{"formula": "rutile SnO2", "sg": "P42/mnm", "case": "(001) surface, 4.8 Å film", "xc": "r2SCAN meta-GGA", "electron affinity [eV]": 5.6, "lab value": "SnO2 (P42/mnm): electron affinity 4.8 eV"}